{"compound": "amorphous oxide of In and Ga in the atomic ratio 3:1", "system": "H atom (of a hydroxyl; nearest O at 0.984 and 2.61 Å; its O has Ga at 1.95 Å (which has 6 O), In at 2.18 Å (6 O); H at 1.48 Å) at two interstitial H from a split H2 (charge 0; as one H on metal and a hydroxyl; the metals nearest to either H are In at 1.9 Å, In at 2.4 Å, Ga at 2.4 Å, In at 2.5 Å and In at 2.9 Å)", "method": "r²SCAN", "remark": "such values missed their lab check, which had only other elements; a learned potential made the glass", "²H C_Q [MHz]": 0.240, "quadrupolar asymmetry parameter η_Q": 0.12}
{"compound": "F monomer on monolayer MoTe₂", "method": "transition-state theory on rev-vdW-DF2 with r2SCAN+rVV10's prefactor", "remark": "the same calculation in r2SCAN+rVV10 missed its lab check on barriers; only a scale, as the barrier is under 3 kT", "site-to-site jump frequency per path along the easiest direction at 250 °C [s⁻¹]": 5.8e+11, "site-to-site jump frequency per path along the easiest direction at 400 °C [s⁻¹]": 1e+12}
{"compound": "Si(111), with one H on each top Si atom", "system": "etch step (*Si)GeBr3 + HBr(g) → *SiH + GeBr4(g) (HBr breaking the last Ge-Si back bond), 1.15 nm² cell", "method": "transition-state theory on HSE06-D3(BJ)//r2SCAN+rVV10", "remark": "r2SCAN+rVV10 missed its lab check on barriers", "decadic logarithm of the barrier-crossing frequency per vacant site in s⁻¹ from the gas at 1 Torr and 25 °C": -30.5, "decadic logarithm of the barrier-crossing frequency per vacant site in s⁻¹ from the gas at 1 Torr and 250 °C": -16.2, "decadic logarithm of the barrier-crossing frequency per vacant site in s⁻¹ from the gas at 1 Torr and 600 °C": -8.4, "log base 10 of the per-second reaction rate constant of the adsorbed species at 25 °C": -25.9, "log base 10 of the per-second reaction rate constant of the adsorbed species at 250 °C": -9.6, "log base 10 of the per-second reaction rate constant of the adsorbed species at 600 °C": -0.9}
{"compound": "Ru at the Σ = 9 (114)[11̄0] symmetric tilt grain boundary in fcc Rh", "system": "areal solute density 0.82 atoms/nm²", "method": "PBEsol", "remark": "the same calculation in r2SCAN missed its lab check", "most negative segregation energy among the sites, from the most stable site in bulk Rh (negative = attractive) [eV]": -0.06}
{"compound": "amorphous In-Ga-Zn-O (In:Ga:Zn = 1:1:2)", "system": "O atom (bonded to 3 Zn; to 1 In and 3 Zn without the defect; 3.26 Å from the defect) at an O vacancy holding one H (charge +1; as H on metal; the missing O was bonded to 1 Ga and 3 Zn; nearest metals Zn at 1.8 Å, Zn at 1.8 Å, Zn at 2.2 Å, Ga at 2.7 Å and Zn at 3.3 Å)", "method": "r²SCAN", "remark": "not checked against measurements; a learned potential made the glass; without the cell's charged background, about 0.2 eV higher per unit of positive charge; with the core hole its sign may differ", "O 1s binding energy shift in the initial-state approximation, relative to the O mean in the pristine film [eV]": -0.42, "initial-state oxygen 1s core-electron binding energy minus that of the same atom without the defect [eV]": -0.14}
{"compound": "clean anatase-TiO₂(101) slab", "system": "F atom (bonded to C; one of 2 alike) of intact adsorbed CHF3, adsorbed at a surface density of 0.86 × 10¹⁴ per cm²", "method": "r2SCAN ΔSCF on r2SCAN+rVV10 geometries", "remark": "its lab check passed, but had no case like this", "F 1s binding energy (referenced to the vacuum level of the adsorbate-free surface, calibrated to one measured line) [eV]": 693.70}
{"compound": "amorphous oxide of In and Zn in the atomic ratio 1:5", "system": "Zn atom (neighbours O at 1.88, 1.89 and 1.89 Å; nearest metal Zn at 2.74 Å; 2.58 Å from the defect) at an O vacancy (charge +2; the missing O was bonded to 2 In and 2 Zn; nearest metals Zn at 2.0 Å, In at 2.4 Å, Zn at 2.6 Å, In at 2.9 Å and Zn at 3.3 Å)", "method": "r²SCAN", "remark": "such values missed their lab check; a learned potential made the glass", "zinc-67 quadrupolar coupling C_Q [MHz]": 53.7, "quadrupolar asymmetry parameter η_Q": 0.11}
{"compound": "reaction CH3OH* → CH3* + OH* on Ru(0001) precovered with 1.3 cod per nm²", "system": "1.59 nm² cell, cod: 1,5-cyclooctadiene", "method": "rev-vdW-DF2", "C–O distance in the transition state, breaking bond [Å]": 2.20, "modulus of the imaginary harmonic frequency of the transition structure on a rigid slab [cm-1]": 384, "Bader charge on the adsorbate in the transition state (net) [e]": -0.40, "ZPE correction to E_a,fwd [eV]": -0.17}
{"compound": "a shorted capacitor of polar (Pca21) Hf0.5Zr0.5O2 (001) between Ti-ended TiN(111) electrodes", "system": "8 cation planes thick, ordered alloy, rock-salt TiN strained to fit the film, single domain, polarization counted from cubic fluorite, with Ga in place of all the outermost cations and 1/2 O removed for each outermost cation at its top interface, polarized away from the top interface", "method": "r2SCAN+rVV10", "remark": "not checked against measurements; an interface reacted; the film became distorted at an interface", "polarisation along the film normal at mid-thickness as a proportion of its bulk value [%]": 66}
{"compound": "4H-SiC", "space_group": "P63mc", "system": "Ga on Si's site next to Si on C's site, 4H polytype, charge 0, Cs symmetry, atom: the defect's Si, with 3 Si and 1 Ga as neighbours", "method": "r²SCAN", "Einstein frequency along the stiffest axis (all other atoms fixed) [cm-1]": 517, "Einstein wavenumber along the intermediate principal axis (all other atoms fixed) [cm-1]": 498, "Einstein wavenumber along the softest principal axis (all other atoms fixed) [cm-1]": 416}
{"compound": "amorphous In-Ga-Zn-O (In:Ga:Zn = 3:2:1)", "system": "In atom (with a share of the trapped electrons; neighbours O at 2.14, 2.26, 2.27 and 2.34 Å; nearest metal In at 3.00 Å; 4.72 Å from the defect) at interstitial H (charge -1; as a hydroxyl; nearest metals In at 2.4 Å, Zn at 2.4 Å, In at 2.5 Å, Ga at 2.6 Å and In at 3.1 Å)", "method": "HSE06 on r2SCAN geometries", "remark": "such values missed their lab check, which had only other elements; a learned potential made the glass; metals trap two of the electrons, and in HSE06 such forms are almost never as stable as charge +1", "¹¹⁵In quadrupole coupling C_Q (eQV_zz/h) [MHz]": 292, "quadrupolar asymmetry parameter η_Q": 0.64}
{"compound": "the reaction Ir(acac)(CO)2* → Ir(CH3C(O)CC(CH3)O)(CO)2* + H* on Ir(211) precovered with 2.2 B per nm²", "system": "1.82 nm² cell, acac: acetylacetonate", "method": "optB88-vdW//rev-vdW-DF2", "remark": "the same calculation in rev-vdW-DF2 missed its lab check on clean surfaces' barriers", "transition-state energy relative to the adsorbed reactant [eV]": 1.15, "E_TS relative to the gas-phase reactant [eV]": -2.39}
{"compound": "reaction SiH₃CH₃* → CH₃* + SiH₃* on Si-terminated TaSi₂(101̄2) precovered with 3.9 N(CH₃)₂ per nm²", "system": "supercell area of 1.53 nm²", "method": "RPBE//rev-vdW-DF2", "remark": "the layer rearranges into a higher form than its reference, and a lower one may exist; only an estimate, as no saddle converged; the clean surface's value is doubtful", "change in transition-state energy from the clean surface, with both energies relative to the gas [eV]": 2.53}
{"compound": "α-cristobalite SiO₂(101) surface with 4.9 single silanol groups per nm²", "system": "C atom (in a molecule with no bond to the surface; bonded to 3 H and Si; one of 3 alike) of intact adsorbed SiMe3(OH), adsorbed at a surface density of 0.61 × 10¹⁴ per cm²", "method": "r2SCAN on r2SCAN+rVV10 geometries", "C Bader charge (ground state) [e]": -0.73, "Bader charge of C with the core hole (hole charge included) [e]": -1.40, "gain in QTAIM electron population of the adsorbate due to the core hole (exaggerates the charge transfer)": 0.04, "max–min spread in initial-state C 1s chemical shifts among like atoms [eV]": 0.09}
{"compound": "Al centre with 3 CH₃CH(CH₂)CH₃ groups adsorbed at the Al/Ru-terminated (110) face of RuAl", "method": "detailed balance with unit sticking on rev-vdW-DF2", "remark": "this method missed its lab check on binding energies", "log10 k_des(200 °C) in s⁻¹": -8.9, "log10 k_des(300 °C) in s⁻¹": -3.8, "log10 k_des(400 °C) in s⁻¹": -0.3}
{"compound": "TiO₂-terminated tetragonal SrTiO₃(001), initially clean, with 2.5 HCl nm⁻² adsorbed", "system": "1.21 nm² supercell", "method": "r2SCAN+rVV10", "average Bader charge on added H atoms coordinated to 1 O [e]": 0.59, "d(H-O), mean for added H bonded to 1 O [Å]": 0.971}
{"compound": "otherwise pristine AlN(101̄0) surface", "system": "reaction In(CH3)2* → InCH3* + CH3* (decomposition of an adsorbed fragment; the group's CH3 moves to a surface Al atom that is three or more bonds from its site, and its In atom bonds to a surface N atom that is two bonds from its site) at two bonded surface atoms (Al-H and N-In(CH3)2), cell area 1.23 nm²", "method": "r2SCAN+rVV10", "remark": "not checked against measurements", "energy of reaction [eV]": -0.34, "reaction energy (to the product, at the best site found) [eV]": -0.47}
{"compound": "hydroxylated α-Al2O3(0001), with 15.3 bridging OH per nm²", "system": "band of the symmetric Mo-F stretch of F bonded to Mo (one mode per cell) at the reacting site before the step O-H* + (O)2MoF4* → (O)3MoF3* + HF (earlier: MoF6 binds at O-H and loses F as HF, then the grafted group loses F as HF to another O-H), 1.4 nm² cell", "method": "r2SCAN+rVV10", "d_avg of the bonds involved in the stretching mode [Å]": 1.890, "Cartesian interatomic force constant along the bond [eV/Å²]": 17.8}
{"compound": "5-atom Pd cluster on TiN(111) terminated by a complete O layer at the positions of the next N layer", "system": "prior to any reaction with the substrate", "method": "PBEsol", "remark": "the same calculation in r2SCAN+rVV10 missed its lab check; an idealized termination", "energy change on going from the flat-lying to the heaped or upright form [eV]": -1.26}
{"compound": "HfZrO4", "space_group": "Pc", "system": "Ga on Hf's site next to W on Hf's site, polar orthorhombic phase, Hf and Zr in alternate (001) planes, charge -2, spin 3/2, about C1 symmetry, nucleus: Zr with 7 O at 2.04 to 2.25 Å, 3.43 Å from the atom with the most spin", "method": "PBEsol on HSE06 geometries", "local spin population from Voronoi analysis [electrons]": 0.016}
{"compound": "HfB₂", "space_group": "P6/mmm", "system": "Al dissolved, Δμ_i ≤ 0 and vacancy E_f ≥ 0 as the only bounds on the rich limits, no limits from other compounds", "method": "PBEsol on r2SCAN geometries", "remark": "not checked against measurements; may not be converged with the cell's size; this route is in doubt", "equilibrium activation energy for diffusion by the interstitial mechanism, relative to its most stable site (Hf-rich limit) [eV]": 10.96, "equilibrium activation energy for diffusion by the interstitial mechanism, relative to its most stable site (B-rich limit) [eV]": 12.95}
{"compound": "reaction Pt(CH2CHCH2)2* → Pt(CH2CHCH2)* + CH2CHCH2* on Si-terminated PtSi(011) (axes b < a < c) precovered with 5.7 I per nm²", "system": "supercell area of 1.58 nm²", "method": "rev-vdW-DF2", "remark": "the layer rearranges into a higher form than its reference, and a lower one may exist", "Pt–C distance in the transition state, breaking bond [Å]": 2.93, "modulus of the imaginary harmonic frequency of the transition structure on a rigid slab [cm-1]": 48, "Bader charge on the adsorbate in the transition state (net) [e]": -1.54, "ZPE correction to E_a,fwd [eV]": -0.04}
{"compound": "Zn-doped GaP (F-43m, 6.25% of Ga sites substituted, 1.5×10²¹ cm⁻³)", "system": "neutral dopants on a regular lattice, r2SCAN cell of the dopant-free crystal, SOC off", "method": "r²SCAN", "remark": "not checked against measurements", "dopant scattering strength for holes 0.29 eV from the band edge at scattering vector 0.81 Å⁻¹, as rms matrix element times cell volume [eV Å³]": 62}
{"compound": "Sn at the coincidence interface of Ir(111) with Si-terminated 3C-SiC(111)", "system": "one solute atom per 0.77 nm², matched at 4:3 surface cells, rotated by 30°, SiC strained by 1.9% and 1.9%", "method": "r²SCAN", "remark": "this method missed its lab check; an idealized interface, with no sites tried inside the SiC; the conductor would break within itself first", "Rice-Wang ΔW_sep per solute, solute retained on the cleaved Ir surface (< 0 embrittling) [eV]": -1.31, "ΔW_sep per unit area, solute staying with the Ir slab on separation [J m-2]": -0.27}